DFT results

Sn at a Σ = 11 (332)[1-10] symmetric tilt GB in body-centred cubic Mo (solute coverage of one atom per 0.93 nm²) was studied in r2SCAN meta-GGA (remark: not checked against measurements), where its solute segregation energy at the as-cleaved fracture surface, no redistribution to more stable sites, relative to a substitutional site in bulk Mo (negative means attraction to the surface) equals -2.07 eV.

Within PBE0-D3(BJ)/SMD//B3LYP-D4, aqueous-phase rupture of the Ti–N linkage in TiF3-NH2, a molecular model of surface-oxidised titanium nitride, by HF together with H3O⁺ (via initial addition of the incoming ligand to the metal, 1 M etchant as a preformed complex, 3 added explicit waters) (remark: this method missed its lab check; includes the metal's uptake of water; the metal may hold too few waters) is found to have a reactant-complex free energy at 25 °C, referenced to the free reactants of -85.6 kJ mol⁻¹, a Gibbs energy of activation for TS1 measured from the separated reactants (Ti-F formation and H transfer, 25 °C) of -50.4 kJ mol⁻¹, a ΔG of the intermediate vs. separated reactants (bond intact, new ligand other than H2O on the metal, 25 °C) of -111.0 kJ mol⁻¹, a ΔG_TS2 (Ti-N breaking + H transfer, T = 25 °C, relative to the free reactants) of -48.6 kJ mol⁻¹ and a free energy of the product complex with respect to the isolated reactants at 25 °C of -156.1 kJ mol⁻¹.

LuCu2 (Imma) (r2SCAN-optimized geometry with lattice parameters a < b < c) was studied in HSE06 hybrid DFT, where its Sharvin conductance per unit area through the (001) plane equals 0.549 ×10¹⁵ S/m², its Sharvin conductance per unit area through the (100) plane equals 0.796 ×10¹⁵ S/m², its Sharvin conductance per unit area through the (010) plane equals 0.548 ×10¹⁵ S/m², its Sharvin conductance per unit area through the (110) plane equals 0.780 ×10¹⁵ S/m², its Sharvin conductance per unit area through the (101) plane equals 0.740 ×10¹⁵ S/m² and its Sharvin conductance per unit area through the (011) plane equals 0.554 ×10¹⁵ S/m².

A Zn atom (bonded to 4 O; 3.83 Å from the defect) at an O vacancy holding one H (charge -1; as H on metal; the missing O was bonded to 2 In and 2 Ga; nearest metals Ga at 1.8 Å, Ga at 2.3 Å, In at 2.5 Å, Zn at 3.4 Å and In at 3.5 Å) in amorphous InGaZnO4 (cooled at 270 K/ps) was studied in r2SCAN meta-GGA (remark: not checked against measurements; a learned potential made the glass; the structure isn't a minimum in HSE06; it may ionize in a larger cell; metals trap two of the electrons, and in HSE06 such forms are almost never as stable as charge +1; includes a lasting rearrangement of the glass; without the cell's charged background, about 0.2 eV higher per unit of positive charge; with the core hole its sign may differ), where its initial-state zinc 1s core-electron binding energy minus its mean value in the film without defects equals 0.17 eV and its Zn 1s BE shift (initial state only, same atom, defective minus pristine) equals 0.02 eV.

Within r²SCAN ΔSCF, an O atom (bonded to 3 Hf at 1.98 to 2.31 Å; 4.9 Å from the defect's centre; 4.4 Å into the amorphous HfO2 from the electrode's outer plane) at an O vacancy (4.2 Å into the amorphous HfO2 from the electrode's outer plane) in a stack of TiN(001)/a-HfO2/TiN(001) stack with 5.2 extra O atoms per nm² (remark: atoms' shifts narrowly missed their lab check; one small model of the interface; the stack has a lower, rebuilt form; includes a wider rearrangement of the stack) is found to have an O 1s core-level shift (CLS) referenced to the same atom in the defect-free cell of 0.72 eV.

Ce-doped t-HfO2 (P42/nmc, 6.25% Ce on cation sites) (0% biaxial strain relative to the polar phase's (001) plane, lowest-energy orientation for this phase, one Hf30Ce2O64 SQS cell) was studied in r2SCAN meta-GGA (remark: not checked against measurements; the tetragonal cell is distorted, and is tetragonal only on average), where its minimum pseudocubic lattice parameter equals 5.058 Å, its intermediate pseudocubic lattice parameter equals 5.116 Å and its length of the longest pseudocubic cell edge equals 5.268 Å.

The band of the Si-Si stretch of SiH3 bonded to Si (mixed with the motion of the slab's own bonds; one mode per cell) at the reacting site after the step Si2H6(g) → Si2H5* + H* (at the two atoms of one dimer (bare Si and bare Si)) on otherwise H-covered Si(001)-2×1 (2.4 nm² cell) was studied in rev-vdW-DF2 (remark: the product may have lower forms), where its harmonic frequency equals 400 1/cm.

Within PBE0-D3(BJ)//ωB97X-D3(BJ), the HfCl3 + SiH3Cl abstraction channel of the gas-phase HfCl4 + SiH3 reaction (remark: the same calculation in ωB97M-V missed its lab check on transition metals' reaction enthalpies; strong spin-orbit coupling is left out) is found to have a ΔH_rxn at 298 K of 47.4 kJ mol⁻¹.

Within PBEsol ΔSCF on r²SCAN+rVV10 geometries, a C atom (in C3H7Cl2Si; bonded to 2 H, C and Si) of reacted Si(nPr)Cl3 (split into C3H7Cl2Si (on O) and Cl (on Hf)) on amorphous HfO2 surface at a coverage of 6.7 OH per nm² (θ = 0.84 nm⁻²) (remark: not checked against measurements; one small patch, and a learned potential made the glass; other products may be lower) is found to have a core-level C 1s binding-energy shift (relative to C bonded to 2 H, C and Si in gaseous Si(nPr)Cl3) of -1.75 eV.

MoOF4 adsorbed on a full inhibitor layer of (dimethylamino)trimethylsilane (bound by SiMe3(NMe2) + H* → SiC3H9* + C2H7N; 2.7 per nm²), less one molecule per cell, on a-Al2O3 with a surface OH coverage of 7.2 per nm² (1.11 nm² surface unit cell) was studied in transition-state theory on r²SCAN+rVV10 (remark: not checked against measurements; one patch of a glass that a learned potential made; the slab has a lower form; with estimated vibrations), where its Arrhenius activation energy of molecular desorption at 400 °C equals 1.45 eV, its log10 of the pre-exponential factor for molecular desorption in s⁻¹ at 400 °C equals 17.5, its log10 k_des (k_des in s⁻¹) for desorption of the intact molecule at 250 °C equals 3.6, its log10 k_des (k_des in s⁻¹) for desorption of the intact molecule at 400 °C equals 6.7 and its log10 k_des (k_des in s⁻¹) for desorption of the intact molecule at 550 °C equals 8.6.

Within RPBE//rev-vdW-DF2, the reaction Mo((CH3)3CN)* → Mo(CH3C(CH2)(CH3)N)* + H* on Si-terminated hexagonal MoSi2(10-11) (remark: this method puts whole depositions too far uphill) is found to have a ΔE_rxn (species adsorbed separately) of 0.02 eV.

An O atom (in ClMoO2; bonded to Mo) of the adsorbed product of the step MoO2Cl2 → MoO2Cl* + Cl* on bare wurtzite ZnO(10-10) (coverage 0.75 per nm²) was studied in r²SCAN ΔSCF on r²SCAN+rVV10 geometries (remark: not checked against measurements; the product may have lower forms), where its initial-state contribution to the O 1s core-level shift relative to O bonded to Mo in gas-phase MoO2Cl2 equals -0.25 eV.